Simulation summary

## YGaO3 (P63cm), on the lattice of ScGaO3
HSE03 results
calculated band gap: 5.2 eV

## CuBiSeCl2 (Cmcm), +0.8% biaxial strain in the (001) plane
r²SCAN+D3(BJ) results
longest distance from Cl to its first shell of neighbours: 2.868 Å
strain normal to the (001) plane: -0.499 %

## SiTi (Fm-3m), -1.5% biaxial strain in the (001) plane
PBE results
density of states at the Fermi level: 0.276 states/eV per atom
mean Fermi velocity: 3.143 10⁵ m/s
energy relative to the unstrained cell: 8.013 meV/atom
mean in-plane stress, positive in tension: -4.720 GPa

## ScAl3O6 (Cm), +1.2% biaxial strain in the (100) plane
PBEsol results
hole mass (harmonic mean over directions): 4.079 m_e
energy relative to the unstrained cell: 2.572 meV/atom
mean in-plane stress, positive in tension: 3.456 GPa

## Sn4GeS5Se5 (P3m1), -3% biaxial strain in the (0001) plane
r²SCAN+rVV10 results
remark: doubtful: the gap is so narrow that the bands may be crossed or inverted
calculated smallest direct gap: 0.629 eV

## InAl2Sb3 (P3m1), +1.5% uniaxial strain along [1-100]
PBEsol results
lowest optical phonon at the zone centre (negative if imaginary): 33.16 cm⁻¹

## Mg3SeTe2 (P-6m2)
PBE results
hole mass (harmonic mean over directions): 0.403 m_e

## AuSn2Sb2 (C222)
r²SCAN+D3(BJ) results
volume: 26 Å³/atom